DD-r²SCANH run on C6Br4S4 (P21/c, #14) finished: calculated bandgap energy = 3.10 eV